DFT results

| Compound | Method | Result |
|---|---|---|
| a Σ9(114) grain boundary in W, second form, with Cl for its roomy atom | r2SCAN (our DFT code, on a learned potential's structure, mesh ang: 32) | segregation energy per point defect -2.34 eV |
| O/Ru(1 ML)/Rh/Ru(0001) system subjected to +2% strain | r2SCAN (VASP, free layers: 2, k points: 12, layers: 6) | adsorption energy E_ads of O at 1/4 monolayer -3.32 eV; perpendicular O–substrate stretch at θ = 1/4 ML 463 cm^-1 |
| oxygen adsorbed on a single atomic layer of rhenium over osmium on platinum (111) subjected to +2% strain | BEEF-vdW (VASP, free layers: 3, k points: 12, layers: 6) | adsorption energy E_ads of O at 1/4 monolayer -3.57 eV; work function shift at 1/4 ML coverage -0.02 eV |
| atomic oxygen on the Rh(111) surface following a 30 L O2 exposure at 400 K | r2SCAN (VASP) | incremental adsorption energy per atom for the last O atoms -1.55 eV; average O adsorption energy -1.95 eV |
| Si hopping along Si⁰-Ge(for Si³⁺)-CH2(for O) at a Si(110)/SiO2 interface, model G (entry 7: Si-Si 2.42 Å, Si-O-Si 128°) at +4.0% strain | HSE06 | reaction energy of the hop -0.220 eV |
| Σ5(310) grain boundary in tungsten with fluorine segregated to interstitial site 1 | r2SCAN (CP2K, on a learned potential's structure, f shell: True, mesh ang: 28, transmission mesh ang: 130) | RA product 1.439 fΩ m² |
| oxygen adsorbed on a single atomic layer of ruthenium over rhenium on technetium (0001) subjected to +2.2% strain | r2SCAN (our DFT code, free layers: 2, k points: 12, layers: 4) | adsorption energy E_ads of O at 1/4 monolayer -3.22 eV |
| Σ27(115) grain boundary in Cu with substitutional S at the loose site (2-fold supercell) | r2SCAN (our DFT code, on a learned potential's structure, coarse mesh) | segregation energy per point defect -0.75 eV; EGB 0.45 J/m2 |
| In-doped a-Ti0.50(Si,Ge)0.50/Si0.5Ge0.5 contact (sample 10, dopant on Ge site 3 in plane 3, with 2 Ge and 2 Si neighbors) | r2SCAN (VASP, relaxed) | bulk-to-site segregation energy -0.52 eV; ΔSBH for electrons 0.319 eV; extra volume due to the impurity atom 0.401 Å^3 |
| a (11-21) grain boundary in Ru with C in hole 1 | r2SCAN (VASP, on a learned potential's structure, cutoff ev: 450, mesh ang: 32, semicore: True) | segregation energy per point defect -0.58 eV; EGB 0.59 J/m2 |
| Sn for Si in plane 1 (site 1, with 4 Si as neighbours) at a contact of amorphous Pt0.50Si0.50 on Si, sample 1 | HSE06 with spin–orbit coupling | bulk-to-site segregation energy -0.17 eV; ΔSBH for electrons -0.056 eV |
| P_Si in the film at the a-Ti0.50(Si,Ge)0.50/Si0.5Ge0.5 interface (sample 15, site 2, neighbors: 1 Ti, 2 Ge, 2 Si) | HSE06 with spin–orbit coupling | bulk-to-site segregation energy -0.83 eV; ΔSBH for electrons -0.142 eV |
| B-doped a-Ti0.50Si0.50/Si contact (sample 23, dopant on Si site 1 in plane 2, with 4 Si neighbors) | r2SCAN (our DFT code, on VASP's structure) | bulk-to-site segregation energy -0.61 eV; ΔSBH for electrons 0.170 eV |
| Mo Σ5(310) GB + S_i (site 1) + S_i (site 2) | LDA (CP2K, on a learned potential's structure, grid ry: 600, mesh ang: 28, transmission mesh ang: 130) | RA product 1.804 fΩ m² |
| In for Si in plane 2 (site 4, with 1 Ti and 4 Si as neighbours) at a contact of amorphous Ti0.50Si0.50 on Si, sample 15 | r²SCAN | extra volume due to the impurity atom 9.73 Å^3; residual ΔE after dopant removal 0.0065 eV; magnitude of the irreversible volume change left after dopant removal 0.57 Å^3 |
| As impurity occupying Si site 11 in the amorphous Ti0.50Si0.50 contact film on Si (sample 14, neighbouring atoms: 8 Ti and 1 Si) | r²SCAN | extra volume due to the impurity atom 0.884 Å^3; residual ΔE after dopant removal -0.00022 eV; magnitude of the irreversible volume change left after dopant removal 0.070 Å^3 |